First-principles data

Q: What does DFT-r2SCAN give for FrCsSe2 [I-4m2]?
A: The atomic volume is 58.5 A^3/atom.

Q: What does r2SCAN+rVV10 give for Ta₄W₄NiSe [P4/nmm]?
A: The total magnetic moment per atom is 0.00 μB per atom.

Q: What does r2SCAN+U give for RbKFe₄O₈ [P312]?
A: The total magnetic moment per atom is 0.00 μB per atom.

Task: estimate the DFT-r2SCAN result for Lu₂Hf₃O₉ [Cm].
Answer: atomic volume 12.2 A^3/atom

Q: What does r2SCAN+U, with Eu²⁺ and U = 5 eV give for EuZnH₄ [P2₁/m]?
A: The r2SCAN+U band gap including 4f electrons is 1.68 eV.

Task: estimate the DFT-r2SCAN result for lithium superoxide [Pnma].
Answer: formation enthalpy -0.98 eV/atom

Q: What does r2SCAN+U give for Li3MnBr2Cl3 [Pm] (remark: the magnetic order is undecided)?
A: The total magnetic moment per atom is 0.56 μB per atom.

Task: estimate the DFT-HSE06 result for Cs₃Zn₂F₇ [I4/mmm].
Answer: computed band gap 6.77 eV

Q: What does DFT-r2SCAN give for Nb₄O₅ [Cmmm] (NSP calculation)?
A: The density ρ is 6.76 g/cc, the cohesive energy is 6.83 eV/atom and the D(E_F) is 0.245 per eV per atom.

Task: estimate the r2SCAN+U result for Sr₃MnSnO₇ [I4mm].
Answer: density ρ 5.75 g/cc and formation energy with respect to competing phases 47 meV/atom

Q: What does r2SCAN+rVV10 give for vanadium oxyhydroxide [P2₁/c]?
A: The formation enthalpy is -2.12 eV/atom.

Q: What does DFT-HSE06 give for CsZrF₅ [P4/mmm]?
A: The computed minimum direct energy gap is 8.23 eV.